Simulation summary

## a free-standing (100) film of 12 cation layers cut from polar orthorhombic (Pca21) HfO2, polar axis c, bare
r2SCAN+rVV10 results
remark: not checked against measurements
interlayer separation Δz between cation planes 1 and 2 (plane 1 at the surface, two-face average): 2.647 angstrom
interlayer separation Δz between cation planes 2 and 3 (plane 1 at the surface, two-face average): 2.632 angstrom
interlayer separation Δz between cation planes 3 and 4 (plane 1 at the surface, two-face average): 2.620 angstrom
interlayer separation Δz between cation planes 4 and 5 (plane 1 at the surface, two-face average): 2.616 angstrom
interlayer separation Δz between cation planes 5 and 6 (plane 1 at the surface, two-face average): 2.615 angstrom
interlayer separation Δz between cation planes 6 and 7 (plane 1 at the surface, two-face average): 2.615 angstrom

## a free-standing (001) film of 6 cation layers cut from polar orthorhombic (Pca21) ZrO2, polar axis c, at +1.5% biaxial strain, bare, faces named by its polarization as cut
r2SCAN+rVV10 results
remark: not checked against measurements; the film left that phase as it relaxed, and what it became depends on the search
cation sublattice layer spacing L1–L2 (L1 at the positive face of the polarization P): 2.237 angstrom
cation sublattice layer spacing L2–L3 (L1 at the positive face of the polarization P): 2.823 angstrom
cation sublattice layer spacing L3–L4 (L1 at the positive face of the polarization P): 2.280 angstrom
cation sublattice layer spacing L4–L5 (L1 at the positive face of the polarization P): 2.823 angstrom
cation sublattice layer spacing L5–L6 (L1 at the positive face of the polarization P): 2.237 angstrom

## a free-standing (010) film of 7 cation layers cut from β (C2/m) Ga2O3, indexed on a 12.2 × 3.0 × 5.8 Å cell, bare
r2SCAN+rVV10 results
remark: not checked against measurements; it may have no barrier to the lower form; only metastable
d_1,2 (cation layers numbered from the higher-E$_{vac}$ surface): 1.542 angstrom
d_2,3 (cation layers numbered from the higher-E$_{vac}$ surface): 1.481 angstrom
d_3,4 (cation layers numbered from the higher-E$_{vac}$ surface): 1.582 angstrom
d_4,5 (cation layers numbered from the higher-E$_{vac}$ surface): 1.444 angstrom
d_5,6 (cation layers numbered from the higher-E$_{vac}$ surface): 1.684 angstrom
d_6,7 (cation layers numbered from the higher-E$_{vac}$ surface): 1.135 angstrom

## unsupported (111) nanosheet comprising 5 cationic layers of orthorhombic Pca21-Hf$_{0.5}$Zr$_{0.5}$O$_{2}$, P ∥ c, alternating Hf/Zr planes, 1×2 cell, 3 adsorbed F⁻ (+ face) and 3 O → F (− face) per 91 Å²
r2SCAN+rVV10 results
remark: not checked against measurements
cation sublattice layer spacing L1–L2 (L1 at the positive face of the polarization P): 2.918 angstrom
cation sublattice layer spacing L2–L3 (L1 at the positive face of the polarization P): 2.912 angstrom
cation sublattice layer spacing L3–L4 (L1 at the positive face of the polarization P): 2.937 angstrom
cation sublattice layer spacing L4–L5 (L1 at the positive face of the polarization P): 2.939 angstrom